## Mo Σ3(112) grain boundary with C at interstitial site 1 (2-fold supercell)
LDA (CP2K, on a learned potential's structure) results
specific resistance: 0.8027 fΩ m²

## a Σ13(134) grain boundary in Mo
LDA (CP2K, unrelaxed, minimal basis) results
specific resistance: 0.5106 fΩ m²

## (112̄3) grain boundary in Ru with S at interstitial sites 2 and 3
r²SCAN (our DFT code, on a learned potential's structure) results
specific resistance: 0.8156 fΩ m²

## Σ3 (111) twin boundary in molybdenum with sulfur replacing the host atom at the crowded site
LDA (CP2K, unrelaxed, minimal basis) results
specific resistance: 0.828 fΩ m²

## Ru (101̄1) GB with interstitial C (site 1, 3× supercell)
LDA (CP2K, unrelaxed, minimal basis) results
specific resistance: 0.3227 fΩ m²

## Cu Σ27(115) GB (structure 2)
LDA (SIESTA, unrelaxed, basis: double-ζ polarised, transmission mesh ang: 130) results
specific resistance: 0.1065 fΩ m²

## a (31-40) grain boundary in Ru
LDA (CP2K, unrelaxed, minimal basis) results
specific resistance: 0.504 fΩ m²

## (202̄1) grain boundary in Ru with O at interstitial sites 1 and 3
LDA (SIESTA, unrelaxed, basis: double-ζ polarised, transmission mesh ang: 130) results
specific resistance: 0.5561 fΩ m²

## Σ17(410) grain boundary in copper containing an interstitial sulfur impurity at site 1
r²SCAN (our DFT code, on a learned potential's structure) results
specific resistance: 0.7021 fΩ m²

## Σ = 11 (113) grain boundary in copper modeled in a 2-fold cell with an interstitial carbon impurity at site 1
r²SCAN (CP2K, on a learned potential's structure) results
specific resistance: 0.5336 fΩ m²